Q: What does DFT (PBE) give for Be₄BO₄N (Cmc2₁, #36)?
A: The ΔEf is -2.37 eV/atom.

Task: estimate the DFT (PBE) result for sodium bismuth disulfide (NaBiS₂) (Fd-3m, #227).
Answer: ΔEf -0.76 eV/atom

Q: What does DFT (PBE) give for MnCoB (P-62m)?
A: The ΔEf is -0.31 eV/atom.

Q: What does r²SCAN+U+rVV10 give for Sr₂MnFeO₄ (I-42m, #121)?
A: The ΔEf is -2.38 eV/atom.

Q: What does r2SCAN meta-GGA give for Mn₈Ir₂Pt₇Ga₂ (I4mm, #107)?
A: The ΔEf is -0.63 eV/atom.

Q: What does r²SCAN+U give for CaMnTeO₆ (P312, #149)?
A: The ΔEf is -2.05 eV/atom.

Task: estimate the r²SCANh result for LuBi₂O₄Br (P4/mmm, #123).
Answer: ΔEf -2.14 eV/atom

Task: estimate the r2SCAN meta-GGA result for YB (Cmcm, #63).
Answer: ΔEf -0.45 eV/atom